Computed values

1. Al$_{2}$Ba$_{3}$S$_{6}$ [C2/c]: r²SCAN+rVV10 slope of E$_{g}$ versus pressure -66.1 meV/GPa, computed band gap volume deformation potential 2.56 eV, computed dE_g^dir/d ln V 2.54 eV, bulk modulus B 38.8 GPa
2. RbCrCl3 [P-1]: r²SCAN+U+rVV10 elastic tensor component C$_{45}$ 0.3 GPa, elastic tensor component C$_{46}$ -1.0 GPa, elastic tensor component C$_{56}$ -3.6 GPa
3. AgLa$_{2}$ [I4/mcm]: DFT (r2SCAN) absorptive part of the interband relative permittivity at 0.5 eV 114, absorptive part of the interband relative permittivity at 0.75 eV 80, absorptive part of the interband relative permittivity at 1 eV 51, absorptive part of the interband relative permittivity at 1.25 eV 39, absorptive part of the interband relative permittivity at 1.5 eV 28, absorptive part of the interband relative permittivity at 2 eV 16
4. ordered Cs$_{0.5}$K$_{0.5}$PbAs [P3m1]: r²SCAN+rVV10 ab-plane effective electron mass 0.25 m_0, electron mass parallel to the c-axis 0.60 m_0
5. BaIn2GaSn [Imm2]: DFT (r2SCAN) L* 81, CIE a* 0.00, colour coordinate b* -3, CIELAB chroma C* 3
6. AlPtMg [P-62m]: DFT (r2SCAN) Pt 5d PDOS at E$_{F}$ (states/eV/Pt atom) 0.16, Al 3p PDOS at E$_{F}$ (states/eV/Al atom) 0.44
7. Zn$_{5}$Ni$_{6}$Ti [P2/m]: DFT (r2SCAN) ε$_{1}$ at 633 nm -3.6, imaginary dielectric function ε$_{2}$(633 nm) 27
8. BiPd$_{4}$Ca [F-43m]: DFT (r2SCAN) Fermi-level density of states 0.82 per eV per atom
9. PuLa$_{2}$Rb$_{2}$O$_{6}$ [C2/m]: r²SCAN shifted to the HSE06 gap n(589 nm) nearly ⊥ ab 1.72, index of refraction along b at a wavelength of 589 nm 1.87, index of refraction at 589 nm along a principal axis tilted 6° from a 1.87
10. AgZn7Al4 [P-3m1]: DFT (r2SCAN) absorptive part of the interband relative permittivity at 0.5 eV 143, absorptive part of the interband relative permittivity at 0.75 eV 113, absorptive part of the interband relative permittivity at 1 eV 112, absorptive part of the interband relative permittivity at 1.25 eV 75, absorptive part of the interband relative permittivity at 1.5 eV 47, absorptive part of the interband relative permittivity at 2 eV 20
11. CaAg2Ga3 [P6/mmm]: DFT (r2SCAN) E$_{form}$ -0.28 eV atom⁻¹
12. RhVTaTi [P4mm]: DFT (r2SCAN) net magnetic moment μ 0.00 μB/atom
13. FeZn$_{4}$Se$_{5}$ [Cm]: DFT (r2SCAN) E$_{form}$ -0.73 eV atom⁻¹
14. MnLi$_{2}$Br$_{4}$ [Cmmm]: hybrid DFT (HSE06) max. abs. magnetic moment per Mn atom (within atomic spheres) 4.57 μ_B
15. RhCa$_{2}$Ge$_{2}$ [C2/m]: DFT (r2SCAN) ε$_{1}$ at 633 nm 5.4, imaginary dielectric function ε$_{2}$(633 nm) 15
16. SrCu2Ag3 [P6/mmm]: DFT (r2SCAN) mean Bader charge on strontium atoms 1.41 e, mean Bader charge on copper atoms -0.15 e, mean Bader charge on silver atoms -0.37 e
17. TiInMnSe$_{3}$ [P2$_{1}$/m]: DFT (r2SCAN) centre of gravity of the occupied Ti 3d states with respect to the top of the valence band -2.33 eV, Se 4p orbital occupancy per atom 4.7, centre of gravity of the occupied Se 4p states with respect to the top of the valence band -3.43 eV
18. VTi$_{2}$Ge$_{6}$ [C222]: DFT (r2SCAN) V/N 15.3 A^3/atom
19. Sn$_{4}$CuCa [Cmcm]: DFT (r2SCAN) absorptive part of the interband relative permittivity at 3 eV 13, absorptive part of the interband relative permittivity at 5 eV 4.8
20. Mg14BiSb [P-6m2]: DFT (r2SCAN) Sb quadrupolar coupling magnitude 73.5 MHz, highest-frequency Sb NQR line 22.0 MHz
21. Mn3Al5 [I4/mmm]: DFT (r2SCAN) ε$_{1}$ at 633 nm 2.7, imaginary dielectric function ε$_{2}$(633 nm) 28
22. AgTeO2F [P21/m]: r²SCAN+rVV10 nearest-neighbour Te–O distance 1.83 angstrom, nearest-neighbour Te–F distance 2.16 angstrom, nearest-neighbour Ag–O distance 2.42 angstrom
23. Hf2TiNi2Pd2As4 [Pm]: DFT (r2SCAN) nearest-neighbour Ni–As distance 2.34 angstrom, nearest-neighbour Pd–As distance 2.47 angstrom, nearest-neighbour Hf–As distance 2.58 angstrom, nearest-neighbour Ti–As distance 2.64 angstrom
24. WP5O15 [P21/m]: r²SCAN+U+rVV10 avg. Bader vol. (W) 9.8 Å³, avg. Bader vol. (P) 3.0 Å³, avg. Bader vol. (O) 16.6 Å³
25. C$_{12}$H$_{13}$ClN$_{2}$O [Pmn2$_{1}$]: r²SCAN+rVV10 Cl quadrupolar coupling magnitude 6.67 MHz, highest-frequency Cl NQR line 3.35 MHz
26. Cu$_{4}$Sr$_{3}$Si$_{2}$ [C2/m]: DFT (r2SCAN) Fermi-level density of states 0.39 per eV per atom
27. C$_{10}$H$_{12}$N$_{2}$O$_{2}$ [P-1]: r²SCAN+rVV10 elastic tensor component C$_{11}$ 22.9 GPa, elastic tensor component C$_{12}$ 13.0 GPa, elastic tensor component C$_{13}$ 6.6 GPa, elastic tensor component C$_{22}$ 16.8 GPa, elastic tensor component C$_{23}$ 6.2 GPa, elastic tensor component C$_{33}$ 40.5 GPa
28. Pt$_{6}$CoMn [C2/m]: DFT (r2SCAN) avg. Bader vol. (Mn) 9.6 Å³, avg. Bader vol. (Co) 10.0 Å³, avg. Bader vol. (Pt) 16.5 Å³
29. C12H16BN6NaS3 [P-1]: r²SCAN+rVV10 B quadrupolar coupling magnitude 1.60 MHz, highest-frequency B NQR line 0.802 MHz
30. TlHgSc$_{2}$ [Fm-3m]: DFT (r2SCAN) saturation magnetisation μ_0M_s 0.11 T, spin polarization of the density of states at the Fermi level 5 %
31. RbMnC$_{3}$N$_{3}$ [P2$_{1}$/c]: DFT (r2SCAN) E$_{form}$ -0.22 eV atom⁻¹
32. AuBiRbCl$_{6}$ [C2]: r²SCAN+rVV10 shifted to the HSE06 gap computed offset of the absorption onset above the band gap 0.09 eV, photon energy at which the direct absorption coefficient reaches 10 μm⁻¹ 4.38 eV, α at 589 nm (direct transitions only) 0.00 per μm, ideal PCE at 0.5 μm absorber thickness (direct transitions only) 6.0 %